First-principles data

compound, system, method, remark, RA_doped − RA_clean [fΩ m²], specific resistance [fΩ m²], 1 − T̄ (T̄ = mean electron transmission probability) [%], ballistic Landauer conductance per unit area [×10¹⁵ S/m²]
F-doped (10-12)[1-210] symmetric tilt grain boundary in hcp Ru, "substituting for Ru, 5.84 solute atoms per nm²", r2SCAN + Landauer transport, this method missed its lab check on pure metals' clean boundaries; the solute changed the boundary's structure; may not be converged, 0.165, 0.709, 55.3, 0.7796
Zn-decorated Σ5(001) twist GB in fcc-Cu, "substituting for Cu, 1.56 solute atoms per nm²", PBEsol + Landauer transport, the same calculation in r2SCAN missed its lab check on pure metals' clean boundaries; may not be converged, 0, 0.160, 15.1, 0.9427
Si at the Σ3 (110) twist grain boundary in bcc Mo, "substituting for Mo, 1.19 solute atoms per nm²", r2SCAN + Landauer transport, this method missed its lab check on pure metals' clean boundaries; may not be converged, 0.123, 0.883, 50.5, 0.5723